Simulation summary

Crystal & Case & Functional & Remark & Result \\
\hline
intermediate in the aqueous cleavage of the Si-Si bond of Si(SiH3)2(OH)-SiH3 (a cluster model of silicon) by F⁻ & 3 further explicit waters, etchant at 1 mol/L, associative path; at this point: adduct & ωB97M-V/SMD//B3LYP-D4 & - & Wiberg bond index of the Si–Si bond to the leaving group 0.95; net atomic charge of the silicon centre from intrinsic atomic orbitals 0.60 e; IAO atomic charge on the departing Si atom 0.36 e; Wiberg bond order of the new Si–F bond 0.35 \\
InGaZnO4 in the amorphous phase & O atom (bonded to 2 In and 2 Ga; 2.93 Å from the defect) at an O vacancy holding one H (charge +1; as H on metal; the missing O was bonded to 2 Ga and 1 Zn; nearest metals Ga at 1.8 Å, Zn at 2.0 Å, Ga at 2.8 Å, Zn at 3.2 Å and In at 3.3 Å) & HSE06 on r²SCAN geometries & such values missed their lab check; a learned potential made the glass & electric quadrupole coupling constant C_Q of the O-17 nucleus 5.00 MHz \\